Simulation summary

DFT (LDA) gives the (0001) surface of Bi2S3 (R-3c) (9.3 Å film) an electron affinity of 3.96 eV.
PET-OMat-S (machine-learned potential) gives As substituting for Se (site 3 of 4) in Hf3TiSe4Te4 (P3m1) (1 in 12) (remark: doubtful: it includes the strain energy of another functional's geometry) a substitution energy of 1.60 eV.
DD-RSH-CAM predicts that K4CuAgSb2 (C2/m) has a calculated band gap of 1.95 eV.
DFT-PBEsol predicts that a neutral Ru vacancy in Sc3Ru2IrAl3 (P-62m) (27-atom cell) has a density of states within about 0.4 eV of the Fermi level of 0.656 states/eV per atom.
mBEEF predicts that trigonal Y21Se12Cl2 (P-3, #147) (distant pair) has a density of states within about 0.4 eV of the Fermi level of 0.661 states/eV per atom.
Stillinger-Weber (force field) gives orthorhombic Zn2HgTe3 (Imm2, #44) a volume of 30.1 Å³/atom.
PET-OMat-S+D3(BJ) (machine-learned potential) predicts that a neutral Li monovacancy (VLi) in cubic LiCsSeO4 (F-43m, #216) (relative to the pure elements, supercell of 56 atoms) has a formation energy of 4.29 eV.
MS0 predicts that a (110) slab of tetragonal MnMoNbTa (P4mm, #99) (8.8 Å thick film) (remark: doubtful: it includes the strain energy of another functional's geometry) has a surface energy of 2.85 J/m2.
hybrid DFT (HSE06) predicts that a neutral Se interstitial (Se_i) in orthorhombic ZnHgSe2 (Pmn21, #31) (32-site supercell) has a calculated widest gap near the Fermi level of 0.811 eV and a calculated gap between filled and empty levels of 0.811 eV.
vdW-DF2 gives a neutral Nb interstitial (Nb_i) in trigonal Ti2NbSi2C5 (P3m1, #156) (30-site supercell) (remark: doubtful: the cells may differ in a second way, such as a distortion that only some of them made, so their differences needn't come from the stated change) a density of states within about 0.4 eV of the Fermi level of 0.193 states/eV per atom.
MACE-MPA-0 (machine-learned potential) predicts that tetragonal Al5AgNi4 (P4/mmm, #123) has a volume of 12.9 Å³/atom.
RS-DDH+SOC gives wurtzite-stannite Cu2MgSiSe4 a calculated widest gap near the Fermi level of 2.070 eV and a calculated gap between filled and empty levels of 2.070 eV.